compound  symmetry  system  functional  electron affinity [eV]
monoclinic Ba2GeO2Te2 (110) surface  P21/m, No. 11  9.3 Å thick film  mTASK  1.03